Simulation summary

BaZrO3 (Pm-3m), cubic perovskite structure, in tension along [111], other stresses relaxed | r²SCAN (remark: past the first instability in r2SCAN) | volume change (at 7.5% tensile strain): 3.5 % | volume change (at 10% tensile strain): 4.8 % | volume change (at 12.5% tensile strain): 6.0 % | volume change (at 15% tensile strain): 7.2 % | volume change (at 17.5% tensile strain): 8.5 % | volume change (at 20% tensile strain): 9.9 %
VAl3 (I4/mmm), D022 structure, in shear on (001) along [010], other stresses relaxed | r²SCAN | volume change (at 1.4% shear strain): 0.0 % | volume change (at 3.5% shear strain): 0.1 % | volume change (at 7% shear strain): 0.5 % | volume change (at 10.5% shear strain): 1.1 % | volume change (at 14% shear strain): 1.8 % | volume change (at 17.5% shear strain): 2.8 %
cubic InSb (indium(III) antimonide) (F$\bar{4}$3m), in shear on (111) along [1-10], other stresses relaxed | r²SCAN | volume change (at 1.4% shear strain): 0.0 % | volume change (at 3.5% shear strain): 0.0 % | volume change (at 7% shear strain): -0.1 % | volume change (at 10.5% shear strain): -0.2 % | volume change (at 14% shear strain): -0.5 % | volume change (at 17.5% shear strain): -0.8 %
cubic NiAl (nickel monoaluminide) (Pm$\bar{3}$m), in shear on (001) along [100], other stresses relaxed | r²SCAN | volume change (at 1.4% shear strain): 0.0 % | volume change (at 3.5% shear strain): 0.1 % | volume change (at 7% shear strain): 0.4 % | volume change (at 10.5% shear strain): 0.9 % | volume change (at 14% shear strain): 1.6 % | volume change (at 17.5% shear strain): 2.4 %
Mo (molybdenum) (Im$\bar{3}$m), periodically ordered alloy containing 1 Bi_Mo per 16 Mo lattice sites, neutral Mo15Bi cell of symmetry Pm-3m, in tension along [100], other stresses relaxed | r²SCAN | volume change (at 1% tensile strain): 0.4 % | volume change (at 2.5% tensile strain): 1.0 % | volume change (at 5% tensile strain): 2.0 % | volume change (at 7.5% tensile strain): 2.9 % | volume change (at 10% tensile strain): 3.6 % | volume change (at 12.5% tensile strain): 4.2 %
cubic GaSb (gallium antimonide) (F$\bar{4}$3m), in shear on (111) along [1-10], other stresses relaxed | r²SCAN | volume change (at 21% shear strain): -0.7 % | volume change (at 24.5% shear strain): -1.1 % | volume change (at 28% shear strain): -1.8 % | volume change (at 31.5% shear strain): -2.7 % | volume change (at 35% shear strain): -3.6 %
orthorhombic HfO$_{2}$ (hafnia) (Pca2$_{1}$), polar orthorhombic structure, axes b < c < a, in shear on (110) along [001], other stresses relaxed | r²SCAN | volume change (at 9.2% shear strain): 1.2 %
hexagonal Ti$_{2}$AlN (P6$_{3}$/mmc), MAX-phase structure, in tension along [10-10], other stresses relaxed | r²SCAN | volume change (at 30% tensile strain): 17.1 %
cubic HfC (hafnium monocarbide) (Fm$\bar{3}$m), in tension along [100], other stresses relaxed | r²SCAN (remark: past the first instability in r2SCAN) | volume change (at 10% tensile strain): 6.8 % | volume change (at 12.5% tensile strain): 8.7 % | volume change (at 15% tensile strain): 10.6 % | volume change (at 17.5% tensile strain): 12.4 % | volume change (at 20% tensile strain): 14.4 % | volume change (at 22.5% tensile strain): 16.4 %
cubic BeTe (beryllium telluride) (F$\bar{4}$3m), in shear on (111) along [1-10], other stresses relaxed | r²SCAN | volume change (at 21% shear strain): -0.2 % | volume change (at 24.5% shear strain): -0.4 % | volume change (at 28% shear strain): -0.7 % | volume change (at 31.5% shear strain): -1.0 % | volume change (at 35% shear strain): -1.2 % | volume change (at 37.2% shear strain): -1.3 %
cubic CdSe (cadmium selenide) (F$\bar{4}$3m), in tension along [110], other stresses relaxed | r²SCAN | volume change (at 15% tensile strain): 0.4 % | volume change (at 17.5% tensile strain): -0.7 % | volume change (at 20% tensile strain): -2.4 % | volume change (at 22.5% tensile strain): -4.6 %
W (Im-3m), ordered alloy with Ge on 1 of 16 W sites, neutral W15Ge cell of symmetry Pm-3m, in tension along [100], other stresses relaxed | r²SCAN | volume change (at 1% tensile strain): 0.4 % | volume change (at 2.5% tensile strain): 1.0 % | volume change (at 5% tensile strain): 2.0 % | volume change (at 7.5% tensile strain): 2.9 % | volume change (at 10% tensile strain): 3.4 % | volume change (at 12.5% tensile strain): 3.9 %